Computed values

* reaction NH3* → NH2* + H* on Ru(0001) precovered with 1.9 chd per nm², 1.59 nm² cell, chd: 1,3-cyclohexadiene: harmonic transition-state theory on optB88-vdW//rev-vdW-DF2 (remark: the same calculation in rev-vdW-DF2 missed its lab check on clean surfaces' barriers) log10 of the forward rate constant in s⁻¹ at 200 °C 3.6, log10 of the forward rate constant in s⁻¹ at 300 °C 5.2, log10 of the forward rate constant in s⁻¹ at 400 °C 6.5, log10 kb (s⁻¹ per site, unit coverages) at 300 °C 2.3
* H/Si₀.₅Ge₀.₅(100)-(2×1) (two H per dimer, one on each atom), reaction GeH4 → GeH3* + H* (opening one of the surface's Si-Ge bonds), 1.22 nm² surface unit cell: r2SCAN+rVV10 (remark: one random arrangement of the alloy) length of the new Ge-Ge bond in the product 2.42 Å, H–Si bond length of the newly formed bond in the product 1.49 angstrom
* cubic RuAl (space group Pm3̄m), diffusion of interstitial oxygen, at the top of the highest barrier on the 3D diffusion pathway, 3 Al and 2 Ru neighboring O: r2SCAN shortest O-Al interatomic distance 1.81 angstrom, shortest O-Ru interatomic distance 2.02 angstrom, distance between the O atom and the closest Ru site of the perfect lattice 1.56 angstrom, site-to-site distance d for the O jump 2.11 angstrom
* an isolated pair of neutral V and Re atoms, lowest electronic state found, head-on collision, by centre-of-mass energy: scalar-relativistic Hartree-Fock (remark: not checked against measurements; lacks spin-orbit coupling, which matters here) closest-approach distance at 10 eV 1.567 angstrom, closest-approach distance at 30 eV 1.298 angstrom, closest-approach distance at 100 eV 1.053 angstrom
* the reaction CH2CH* → CH2C* + H* on Si-terminated ZrSi2(021) (axes c < a < b): RPBE//rev-vdW-DF2 (remark: not checked against measurements) ΔE of reaction with adsorbates at infinite separation 0.43 eV
* cubic GaAs (space group F4̄3m), under [110] uniaxial compressive stress: r2SCAN volumetric strain (expansion positive) under 12% compressive strain -7.5 %, volumetric strain (expansion positive) under 14% compressive strain -8.7 %
* iPr-amd adsorbed on Co(0001), iPr-amd: N,N'-diisopropylacetamidinate: rev-vdW-DF2 (remark: this method missed its lab check) formation energy relative to CH₄(g), NH₃(g) and H₂(g) 5.38 eV
* oxygen vacancy (V_O) in amorphous indium gallium zinc oxide with In:Ga:Zn = 2:1:1, 171-atom cell, configuration 2, Fermi energy at the conduction band edge, ½O₂ reference: r2SCAN (remark: a learned potential made the glass; not checked against measurements) E_form (q = 0, most stable site) 2.83 eV
* polar orthorhombic (Pca21) HfO2 with Ce on 6.25% of the cation sites, with the dopants filling adjacent cation planes in turn, normal to the polar phase's c axis, stress-free, Hf30Ce2O64 cell, uniform polarization reversal through the tetragonal structure: r2SCAN+rVV10 average anion displacement relative to the cations 0.559 angstrom, average effective charge carried by an anion during switching -1.94 e
* Cl on O's site in amorphous Ga-Zn oxide (Ga:Zn = 1:5), at an O site originally bonded to Ga at 1.84 Å, Zn at 1.96 Å, Zn at 2.06 Å, Zn at 2.15 Å: HISS (remark: a learned potential made the glass; not checked against measurements; one site in one model; the ion has left its site, so it's more like an interstitial near a neutral vacancy) (+/-) thermodynamic transition level below the conduction band edge 0.29 eV
* amorphous indium gallium zinc oxide with an atomic ratio of In:Ga:Zn = 5:1:3, Zn atom (bonded to 5 O; 3.55 Å from the defect) at an O vacancy (charge 0; the missing O was bonded to 2 In, 1 Ga and 1 Zn; nearest metals Ga at 1.7 Å, Zn at 1.7 Å, In at 2.5 Å, In at 3.0 Å and Ga at 3.5 Å): HSE06 on r2SCAN geometries (remark: such values missed their lab check; a learned potential made the glass) nuclear quadrupole coupling constant C_Q of ⁶⁷Zn -12.6 MHz
* an isolated pair of neutral Si and Sn atoms, lowest electronic state found, relative to the separate atoms: scalar-relativistic PBE0 (remark: not checked against measurements) interaction energy ΔE_int at 0.25 Å 7533.1 eV, interaction energy ΔE_int at 0.3 Å 5016.9 eV, interaction energy ΔE_int at 0.35 Å 3488.0 eV, interaction energy ΔE_int at 0.4 Å 2456.1 eV, interaction energy ΔE_int at 0.5 Å 1308.3 eV, interaction energy ΔE_int at 0.6 Å 766.2 eV